Simulation summary

r2SCAN ΔSCF on HSE06+D3(BJ) geometries predicts that an O atom (bonded to 1 S at 1.53 Å and 1 Al at 1.87 Å with an angle of 149°; 0.0 Å from the defect's centre; 0.2 Å into the amorphous Al2O3 from the interface) at an O dangling bond (backed by one Al) (charge +1; 0.2 Å into the amorphous Al2O3 from the interface) in a stack of amorphous Al2O3 film on a monolayer of MoS2 (remark: atoms' shifts narrowly missed their lab check; one small model of the interface; atoms move off their sites) has an EB(O 1s, with defect) − EB(O 1s, same atom without defect) of 0.86 eV.

LAK ΔSCF on r2SCAN geometries predicts that an O atom (of a hydroxyl; neighbours Ga at 1.92 Å (which has 4 O), Ga at 1.92 Å (4 O); H at 0.983 Å; 0.98 Å from the defect) at interstitial H (charge -1; as a hydroxyl; nearest metals Ga at 2.3 Å, Ga at 2.4 Å, Ga at 3.0 Å, Ga at 3.0 Å and Ga at 3.1 Å) in reduced-density amorphous InGaZnO4 (ρ = 5.53 g cm⁻³) (remark: a learned potential made the glass; metals trap two of the electrons, and in HSE06 such forms are almost never as stable as charge +1; includes a lasting rearrangement of the glass; without the cell's charged background, about 0.2 eV higher per unit of positive charge) has a XPS chemical shift ΔEb of the O 1s level relative to its mean in the defect-free film of 2.07 eV.

PBEsol ΔSCF on HSE06 geometries gives an O atom (bonded to 2 Si at 1.60 to 1.69 Å with an angle of 140°; 3.3 Å from the defect's centre; 0.7 Å into the amorphous SiO2 from the Si/SiO2 interface at the channel's upper face) at a Si dangling bond (backed by three Si, a centre of the Pb family) (charge -1; 0.4 Å into the Si from the Si/SiO2 interface at the channel's upper face) in a stack of HfO2/SiO2/(110) Si heterostructure (remark: atoms' shifts narrowly missed their lab check; one small model of the interface) an EB(O 1s, with defect) − EB(O 1s, same atom without defect) of -0.39 eV, an O 1s ΔBE, initial-state part (with defect minus without, same atom) of -0.37 eV and a ΔEB^final(O 1s), screening term only, vs. the same atom without the defect of -0.02 eV.

r2SCAN ΔSCF on HSE06 geometries gives an O atom (bonded to 2 Si at 1.62 to 1.63 Å with an angle of 125°; 6.1 Å into the amorphous SiO2 from the interface) in a stack of (11-20) 4H-SiC with a nitrided SiO2 dielectric (remark: atoms' shifts narrowly missed their lab check; one small model of the interface) an O 1s XPS peak shift towards higher binding energy from the average position inside the amorphous SiO2 of -0.13 eV.

LAK ΔSCF on r2SCAN geometries gives an O atom (bonded to 3 Al at 1.76 to 2.03 Å; 2.7 Å from the defect's centre; 5.3 Å into the amorphous Al2O3 from the electrode's outer plane) at interstitial O (3.5 Å into the amorphous Al2O3 from the electrode's outer plane) in a stack of amorphous Al2O3 film with Mo(110) top and bottom electrodes and 6.2 × 10¹⁴ cm⁻² of extra oxygen (remark: atoms' shifts narrowly missed their lab check; one small model of the interface; the stack has a lower, rebuilt form; includes a wider rearrangement of the stack; the shift's zero is unsure by a few tenths of an eV) an O 1s binding energy shift with respect to the average in defect-free amorphous Al2O3 at 3–5.5 Å from the metal of -0.32 eV.

PBEsol ΔSCF on r2SCAN geometries gives C on O's site next to Mg on Hf's site in monoclinic HfO2 (space group P21/c) (charge +2, on the O site with 3 Hf at 2.04 to 2.14 Å, atom: O with 1 C at 1.31 Å, 1 Mg at 2.23 Å and 2 Hf at 2.42 to 2.63 Å, 1.3 Å from the defect) (remark: such values missed their lab check) an O 1s XPS chemical shift vs. the equivalent site in the defect-free crystal of 2.68 eV and an O 1s XPS chemical shift vs. the mean of all oxygen sites in the defect-free crystal of 2.44 eV.

PBEsol ΔSCF on r2SCAN+rVV10 geometries gives an O atom (in CH3O3S, which has no bond to the surface; bonded to S; accepting an H bond from N; one of 3 alike) of reacted MeSO3H (split into CH3O3S (with no bond to the surface) and H (on N)) on β-Si3N4(0001) surface with 6.0 NH2 and 6.0 NH groups per nm² (surface coverage 0.67 nm⁻²) (remark: not checked against measurements; other products may be lower) an O 1s binding energy shift relative to O bonded to S in gas-phase methanesulfonic acid of -3.08 eV.

LAK ΔSCF on r2SCAN geometries gives an O atom (of a hydroxyl; neighbours In at 2.16 Å (which has 5 O), In at 2.27 Å (6 O); H at 0.980 Å; 0.98 Å from the defect) at interstitial H (charge -1; as a hydroxyl; nearest metals In at 2.7 Å, In at 2.7 Å, In at 2.9 Å, In at 3.0 Å and Ga at 3.0 Å) in amorphous In-Ga-Zn oxide (In:Ga:Zn = 3:1:1) (remark: a learned potential made the glass; metals trap two of the electrons, and in HSE06 such forms are almost never as stable as charge +1; without the cell's charged background, about 0.2 eV higher per unit of positive charge) a XPS chemical shift ΔEb of the O 1s level relative to its mean in the defect-free film of 1.36 eV.

LAK ΔSCF on r2SCAN geometries predicts that an O atom (neighbours Ga at 1.84 Å (which has 4 O), Zn at 2.06 Å (5 O), Zn at 2.08 Å (5 O), Zn at 2.15 Å (4 O)) in amorphous indium gallium zinc oxide with an atomic ratio of In:Ga:Zn = 1:1:2 (no defects, quench #3) (remark: not checked against measurements; a learned potential made the glass) has a XPS chemical shift ΔEb of the O 1s level relative to its mean in the defect-free film of 0.05 eV.

PBEsol ΔSCF on r2SCAN+rVV10 geometries predicts that an O atom (bonded to H and O) of intact adsorbed H2O2 on bare Si(100) in the p(2×2) buckled-dimer reconstruction (surface coverage 0.85 nm⁻²) (remark: not checked against measurements; at best metastable, as a reacted form is lower; less sure, as electrons probably drifted into a level that the hole pulls down) has an O 1s core-level shift with respect to O bound to H and another O in gaseous H2O2 of -3.77 eV.

PBEsol ΔSCF on r2SCAN geometries gives the zirconium self-interstitial (Zr_i) in m-zirconium dioxide (charge +2, atom: O with 4 Zr at 2.12 to 2.23 Å, 2.1 Å from the defect) (remark: such values missed their lab check) an O 1s XPS chemical shift vs. the equivalent site in the defect-free crystal of 0.77 eV and an O 1s XPS chemical shift vs. the mean of all oxygen sites in the defect-free crystal of 0.55 eV.

r2SCAN ΔSCF on r2SCAN+rVV10 geometries gives an O atom (in C2F3O2; bonded to C, and to Ir of the surface; one of 2 alike) of reacted CF3COOH (split into C2F3O2 (on Ir) and H (on O)) on (111) surface of iridium with 25% of its fcc hollows occupied by oxygen in a 2×2 superstructure (surface coverage 0.98 nm⁻²) (remark: not checked against measurements; other products may be lower) a chemical shift of the oxygen 1s binding energy relative to oxygen bonded to carbon in CF3COOH vapour, corrected by adding the work function of the adsorbate-free surface of -1.95 eV, an initial-state term of ΔEB(O 1s) relative to O attached to C in CF3COOH gas, after adding the work function Φ of the adsorbate-free surface of 1.46 eV and a final-state contribution to the O 1s core-level shift relative to O bonded to C in gas-phase CF3COOH, with the work function of the adsorbate-free surface added of -3.41 eV.